Computed values

Formula & System & Theory & Remark & Isotropic hyperfine constant a_iso of rhodium-103 [MHz] & Anisotropic ¹⁰³Rh hyperfine constant b (A∥ = a + 2b) [MHz] \\
\hline
periclase (MgO) & Rh_Mg defect, charge 0, spin 1/2, about D4h symmetry, nucleus: Rh with 6 O at 2.12 to 2.28 Å, part of the defect and with the most spin & hybrid DFT (HSE06) & transition-metal guests' couplings missed their lab check; the orbital term is left out, and may be large & 48.1 & -26.2 \\